| Compound | Symmetry | Case | Functional | Remark | Formation enthalpy [eV] |
|---|---|---|---|---|---|
| In6NAs5 | P3m1, #156 | neutral As antisite on the In site (As_In) (site 6 of 6), supercell size: 36 atoms, reference: pure elements | LDA | doubtful: it includes the strain energy of another functional's geometry | 1.42 |
| TiHf2NbO8 | P1, #1 | neutral Hf vacancy (V_Hf) (site 1 of 2), supercell size: 36 atoms, reference: pure elements | r2SCAN | doubtful: it includes the strain energy of another functional's geometry | 7.32 |